Simulation summary

transition-state theory on PBEsol run on a single Nb adatom on Ru(10-10) (remark: the same calculation in r2SCAN+rVV10 missed its lab check on barriers; the search for paths was incomplete) finished: surface-diffusion hop rate per path, second-lowest-barrier direction, 25 °C = 1.8e-09 s⁻¹, surface-diffusion hop rate per path, second-lowest-barrier direction, 100 °C = 2.8e-05 s⁻¹, surface-diffusion hop rate per path, second-lowest-barrier direction, 250 °C = 1.8 s⁻¹, surface-diffusion hop rate per path, second-lowest-barrier direction, 400 °C = 820 s⁻¹
RPBE//rev-vdW-DF2 run on Ir(C2H4)2Cp adsorbed on Ir(111) precovered with 5.6 NH per nm², lateral cell area: 1.61 nm² (remark: the same calculation in rev-vdW-DF2 missed its lab check on clean surfaces; the search may have missed a lower arrangement of the layer; it binds differently on the clean surface) finished: weakening of adsorption relative to the clean surface (positive if weaker) = -0.20 eV
RPBE ΔSCF on r²SCAN+rVV10 geometries run on pristine molybdenum (110) substrate, Ti atom (in C4H12N2Ti; bonded to 2 N, and to 2 Mo of the surface) of the adsorbed product of the step Ti(NMe2)3* → Ti(NMe2)2* + NMe2* (earlier: Ti(NMe2)4 dissociates at its bond to NMe2), at a coverage of 0.89/nm² (remark: not checked against measurements; the product may have lower forms; less sure for a transition metal in a compound) finished: core-level Ti 2p3/2 binding-energy shift (relative to Ti bonded to 4 N in gaseous Ti(NMe2)4, after adding the adsorbate-free surface's work function) = -1.98 eV
r²SCAN+rVV10//rev-vdW-DF2 run on Co(PF₃)₄ on Si-precovered (6.1 nm⁻²), Si-terminated CoSi₂(111), lateral cell area: 1.49 nm² (remark: the same calculation in rev-vdW-DF2 missed its lab check on clean surfaces; the surface itself rearranges) finished: formation energy relative to Co(s), HF(g), PH₃(g) and H₂(g) = -9.95 eV, weakening of adsorption relative to the clean surface (positive if weaker) = -1.71 eV